Simulation summary

## glassy InGaZnO4, O atom (of those within 4 Å) whose 1s level changes most at an O vacancy (charge +2)
HSE06 on r2SCAN geometries results
remark: such values missed their lab check; a learned potential made the glass; some sites include a lasting rearrangement of the glass
¹⁷O C_Q magnitude (mean of 71 sites): 3.86 MHz
minimum magnitude of the ¹⁷O quadrupolar coupling constant C_Q over 71 sites: 1.01 MHz
71-site maximum of the magnitude of C_Q = eQV_zz/h for O-17: 7.15 MHz
1σ spread in the magnitude of C_Q(¹⁷O) across 71 sites: 1.51 MHz
¹⁷O NMR quadrupolar coupling magnitude abs(C_Q), averaged over the 5 sites with 2 O–In and 1 O–Ga bonds each: 5.04 MHz

## amorphous phase of In-Ga-Zn-O with 2:1:3 cation stoichiometry, hydroxyl's O at an O vacancy holding two H (charge +2)
HSE06 on r2SCAN geometries results
remark: such values missed their lab check; a learned potential made the glass; some sites include a lasting rearrangement of the glass
¹⁷O C_Q magnitude (mean of 7 sites): 4.99 MHz
minimum magnitude of the ¹⁷O quadrupolar coupling constant C_Q over 7 sites: 3.68 MHz
7-site maximum of the magnitude of C_Q = eQV_zz/h for O-17: 7.19 MHz
1σ spread in the magnitude of C_Q(¹⁷O) across 7 sites: 1.39 MHz